Calculated properties

Sn2LaTaO6 (tin lanthanum tantalum oxide) in R-3 / DFT-r2SCAN / strong-absorption onset (α = 10 μm⁻¹) 3.404 eV / R at 589 nm 18.85 % / n at 589 nm 2.535 / imaginary refractive index (589 nm) 0.000 / n at 193 nm 2.254 / imaginary refractive index (193 nm) 1.617
Pt5S8Se2 in P-3m1, under 2 GPa / r2SCAN+D3(BJ) / cell volume per atom 17.9 Å3/atom